Calculated properties

Pd8AuSn6(0001) slab (space group R-3), film 10.9 angstroms in thickness
functional: r²SCAN
WF: 4.56 eV

TiNb2CN2 (space group I4/mmm), (110) surface, 6.5 Å film
functional: rev-vdW-DF2
WF: 3.46 eV

SrPdSb, (11-20) film, about 9 Å thick (on the ordered crystal's own axes), with P for the outermost Sb
functional: r²SCAN
WF: 3.36 eV

TiSnS3Se (space group Imm2), (110) surface, 5.0 Å film
functional: HSE06
WF: 5.09 eV

Pt2NiZn(100) slab (space group I4/mmm), film 7.8 angstroms in thickness
functional: PBEsol
WF: 5.18 eV

Zr4CuGa(101) slab (space group P4/mcc), film 6.1 angstroms in thickness
functional: r2SCAN+rVV10
WF: 3.65 eV

MgPt2Zn2Ga2(11-20) slab (space group R-3m), film 8.6 angstroms in thickness
functional: HSE06
WF: 4.49 eV

SnMoSe3Te (space group Pm), nanosheet, 1 monolayer
functional: r²SCAN
remark: doubtful
WF: 5.54 eV

TaB(100) slab (space group Cmcm), film 8.2 angstroms in thickness
functional: PBEsol
WF: 4.32 eV
experimental value: TaB (Cmcm): work function 2.9 eV

La4YCu5(110) slab (space group P4/mmm), film 10.0 angstroms in thickness
functional: PBEsol
WF: 2.87 eV

Ni2InGa2, (10-10) surface slab, approximately 11 Å thick, indexed in the ordered unit cell, with Pb on the outermost Ga sites
functional: r²SCAN
WF: 4.13 eV

Pd5Al6(110) slab (space group C2/m), film 11.0 angstroms in thickness
functional: vdW-DF3-opt1
WF: 4.48 eV

ThCrS3(100) slab (space group Pnma), film 14.2 angstroms in thickness
functional: PBEsol
remark: not the ground state
WF: 4.44 eV

Hf4CuP(101) slab (space group P4/mcc), film 6.0 angstroms in thickness
functional: HSE06
WF: 3.60 eV

Nb4AlB(101) slab (space group P4/mcc), film 5.8 angstroms in thickness
functional: vdW-DF2
WF: 4.13 eV

GaGe2Bi, (110) surface slab, approx. thickness 8 Å, Sn instead of the outermost Bi
functional: WC
WF: 4.34 eV

ZrS3, Cl substituting for S (3-fold site) in a sheet, 4.17% Cl
functional: vdW-DF2
remark: doubtful
WF: 6.03 eV

CsMo3S3(10-10) slab (space group P6_3/m), film 8.0 angstroms in thickness
functional: r2SCAN+rVV10
WF: 2.74 eV

ZrRuIn(110) slab (space group Cmcm), film 8.1 angstroms in thickness
functional: MS-PBEl
WF: 3.21 eV

YIrGa(001) slab (space group Pnma), film 11.5 angstroms in thickness
functional: r²SCAN
WF: 2.99 eV

FePd2Zn(110) slab (space group P4/mmm), film 3.9 angstroms in thickness
functional: WC
WF: 4.46 eV

LaIrSbO6(11-20) slab (space group P312), film 7.9 angstroms in thickness
functional: HSEsol
remark: doubtful: this k-mesh is coarse for a metal
WF: 5.64 eV

RbCo3O6, (010) film, about 13 Å thick (on the ordered crystal's own axes), with Ir for the outermost Co
functional: PBEsol
WF: 4.64 eV

CoPtSe4, nanosheet
functional: r²SCAN
WF: 5.79 eV

YIrZn(100) slab (space group Cmcm), film 6.2 angstroms in thickness
functional: r2SCAN+SOC
WF: 3.56 eV

TiTaW2(110) slab (space group F-43m), film 11.2 angstroms in thickness
functional: PBEsol
WF: 4.74 eV

Au6CuIn2(001) slab (space group P4_2/mnm), film 8.0 angstroms in thickness
functional: r²SCAN
WF: 4.58 eV

Nb5Co (space group Cmmm), (100) surface, 9.1 Å film
functional: MGGAC
WF: 4.53 eV

Ti4C(10-11) slab (space group R-3m), film 7.7 angstroms in thickness
functional: r²SCAN
WF: 3.17 eV

ScNi2B2C(100) slab (space group I4/mmm), film 8.4 angstroms in thickness
functional: r²SCAN
WF: 4.37 eV

VRuCoGa (space group F-43m), (110) surface, 8.2 Å film
functional: r²SCAN
remark: doubtful
WF: 4.59 eV

SrAuBi(11-20) slab (space group P-6m2), film 14.3 angstroms in thickness
functional: r2SCAN+D3(BJ)-ATM
WF: 3.38 eV